We ran PBEsol on r2SCAN+rVV10 geometries on anatase TiO2 with 1 Ga for Ti and 1 P for Ti in 8 formula units (lowest arrangement found, stress-free, space group P1, the ideal anatase cell's axes a ≤ b) (remark: not checked against measurements) and found that its ⟨Z*_aa⟩ of P is 3.61 e, its average Z*_bb(P) is 3.91 e, its ⟨Z*_cc⟩ of P is 4.83 e, its ⟨Z*_aa⟩ of O is -2.91 e, its average Z*_bb(O) is -2.67 e and its ⟨Z*_cc⟩ of O is -2.27 e.